Zn vacancy with added 2 H near the interface of amorphous Al2O3 on ZnO(11-20), d_int = 2.3 Å (in ZnO, from interface #1) | r2SCAN meta-GGA (remark: one site in one model; not checked against measurements) | passivation energy gain relative to 2 free H atoms (positive = bound), for charge +1 both with and without the added atoms: 9.55 eV | passivation energy gain relative to 2 free H atoms (positive = bound), for charge 0 both with and without the added atoms: 10.05 eV | binding energy relative to 2 free H atoms (positive if bound), Fermi level at the VBM of ZnO: 9.99 eV | energy to remove 2 H atoms to the free-atom limit, Fermi level at the ZnO midgap: 9.56 eV | E_b(2 H), free-atom reference, positive if bound, E_F at E_C(ZnO): 8.32 eV
near-interfacial V_O defect containing 2 added H atoms, a-HfO2 on a-SiO2, depth in a-HfO2 = 2.0 Å, relative to interface 1 | HISS (remark: one site in one model; the defect moves or rebonds away from this site; a lower structure may be missing; the passivant doesn't stay bonded at the defect; an unsure charge correction; not checked against measurements) | E_b relative to 2 free H atoms (positive if bound), E_F at the VBM of a-HfO2: 10.84 eV
V_O + 2 H near the amorphous SiO2/amorphous InGaZnO4 interface, model 2, depth in a-InGaZnO4 = 3.2 Å, relative to interface 1 | HISS (remark: one site in one model; the defect moves or rebonds away from this site; a lower state of another sort isn't counted; an unsure charge correction; a lower structure may be missing; the passivant doesn't stay bonded at the defect; its depth differs with its charge; not checked against measurements) | passivation energy gain relative to 2 free H atoms (positive = bound), for charge +2 both with and without the added atoms: 5.11 eV
a Ga vacancy with added 2 H near the interface of amorphous Al2O3 on amorphous InGaZnO4, 2.2 Å into the amorphous InGaZnO4 from interface 1 | r2SCAN meta-GGA (remark: one site in one model; an unsure charge correction; the passivant doesn't stay bonded at the defect; includes a wider rearrangement of the stack; not checked against measurements) | passivation energy gain relative to 2 free H atoms (positive = bound), for charge -1 both with and without the added atoms: 8.95 eV | E_B (positive = exothermic binding) from 2 atomic H, midgap E_F in a-InGaZnO4: 8.95 eV | passivation energy gain relative to 2 free H atoms (positive = bound), for the Fermi level at E_C in a-InGaZnO4: 7.89 eV
O vacancy decorated with 2 H atoms in the interfacial region of HfO2 on GaN(0001), interface 1, GaN (0001) (Ga face)/amorphous HfO2, d = 0.8 Å into the HfO2 | HSE06 hybrid DFT (remark: one site in one model; includes a wider rearrangement of the stack; the passivant doesn't stay bonded at the defect; not checked against measurements) | passivation energy gain relative to 2 free H atoms (positive = bound), for charge +1 both with and without the added atoms: 3.39 eV